Simulation summary

Formula & Space group & Method & Bulk modulus K [GPa] \\
\hline
Ge1 Si3 Sn2 & Imm2, orthorhombic & MACE-MPA-0 (machine-learned potential) & 66 \\
Ca1 O6 Sr1 Ti2 & Fm-3m, cubic & rigid-ion Morse (force field) & 173 \\
Cd1 Se4 Zn3 & P-43m, cubic & PET-OMAD-S+D3(BJ) (machine-learned potential) & 64 \\
Cd1 In2 S3 Se1 & P1, triclinic & MACE-MPA-0+D3(BJ) (machine-learned potential) & 37 \\